Calculated properties

With r2SCAN, we obtain for AgP2 (space group C2/c) a magnetization M of 0.00 μB per atom. Calculations on CaNb2CN2 (space group R-3m) with r2SCAN yield a bulk elastic modulus of 237 GPa. With DD-r²SCANH with spin-orbit coupling, we obtain for PtSnO4 (space group P2/m) a calculated VBM–CBM gap of 1.85 eV. With r²SCAN+rVV10, we obtain for CsRbInSb2 (space group Pnma) a magnetization M of 0.00 μB per atom. Calculations on delafossite CuGaO2 (space group R-3m) with r2SCAN yield a heat of formation of -1.51 eV atom⁻¹. With r²SCAN0, we obtain for Tm2ZrO5 (space group Cmcm) (remark: 4f levels left out) a calculated minimum vertical gap between the valence and conduction bands of 7.04 eV. Calculations on YNi4P2 (space group P42/mnm) with r2SCAN yield a volume of 12.7 Å³/atom. With r2SCAN, we obtain for LuSn3 (space group Cmcm) a ρ_calc of 8.57 g/cm³, an energy relative to the most stable decomposition products of 18 meV atom⁻¹, an energy of cohesion of 3.89 eV atom⁻¹ and a DOS(EF) of 0.34 per eV per atom. Calculations on VMnCoGa (space group F-43m) with r2SCAN yield a heat of formation of -0.19 eV atom⁻¹. Calculations on AgTaO3 (space group R-3c) with r²SCAN with the gap of HSE06, with independent particles yield an extinction coefficient κ of the film at a wavelength of 193 nm of 1.21 and an index of refraction of the film at 193 nm of 2.41. Calculations on Hf2ZrB4C (space group R-3m) (spin-orbit: if heavy) with Ziman's formula (on r²SCAN's electron-phonon coupling, with PBEsol's spin-orbit correction) yield a phonon-limited temperature coefficient of resistivity α (300 K) of 0.510 % per K. With r2SCAN, we obtain for Ag3TaTe4 (space group P-43m) a heat of formation of -0.27 eV atom⁻¹.